{"compound": "Nb3CN2", "space_group": "P-6m2", "system": "neutral Nb-site vacancy (next to 3 C and 3 N), 24-atom cell, chemical potentials of the pure elements", "method": "DFT (PBEsol)", "formation energy [eV]": 4.49}
{"compound": "SiGe", "space_group": "P21", "system": "neutral Si vacancy (site 7 of 8), 32-atom cell, Ge-rich", "method": "DFT (r2SCAN)", "remark": "doubtful", "formation energy [eV]": 3.16}
{"compound": "Ga5Al2As7", "space_group": "Cm", "system": "neutral As self-interstitial, 42-atom cell, chemical potentials of the pure elements", "method": "DFT (PBE)", "remark": "doubtful: it includes the strain energy of another functional's geometry", "formation energy [eV]": 3.48}
{"compound": "C54 TiSi2", "system": "neutral Si-site vacancy, supercell of 36 atoms, under silicon-rich conditions", "method": "DFT (LDA)", "remark": "doubtful: it includes the strain energy of another functional's geometry", "formation energy [eV]": 2.98}
{"compound": "In3SbBi2", "space_group": "Pmm2", "system": "neutral In-site vacancy (site 3 of 4), 24-atom cell, chemical potentials of the pure elements", "method": "DFT (PBEsol)", "formation energy [eV]": 0.87}
{"compound": "NiSi", "space_group": "Pmmn", "system": "neutral Si on the Ni site, supercell of 32 atoms, under nickel-rich conditions", "method": "DFT (r2SCAN)", "formation energy [eV]": 4.43}
{"compound": "Sn3PtS7Se", "space_group": "R3m", "system": "neutral S vacancy (site 3 of 3), 24-atom cell, from the pure elements", "method": "DFT (r2SCAN)", "formation energy [eV]": 2.00}
{"compound": "TiZr2N3", "space_group": "P-3m1", "system": "neutral N-site vacancy (next to 6 Zr), 24-atom cell, chemical potentials of the pure elements", "method": "DFT (PBE)", "formation energy [eV]": 3.21}
{"compound": "LaOs4As12", "space_group": "Im-3", "system": "neutral As-site vacancy, 34-atom cell, chemical potentials of the pure elements", "method": "DFT (r2SCAN)", "formation energy [eV]": 3.06}
{"compound": "ordered PbS0.75Se0.25", "space_group": "R-3m", "system": "neutral Se on the S site (site 1 of 2), 32-atom cell, chemical potentials of the pure elements", "method": "DFT (PBE)", "formation energy [eV]": 0.03}
{"compound": "In2GaAl3N6", "space_group": "P3m1", "system": "neutral N-site vacancy (site 6 of 6), 36-atom cell, chemical potentials of the pure elements", "method": "DFT (PBE)", "formation energy [eV]": 1.13}
{"compound": "CuAl2-type CrSb2", "system": "neutral Sb-site vacancy, supercell of 24 atoms, under chromium-rich conditions", "method": "DFT (PBE)", "formation energy [eV]": 1.19}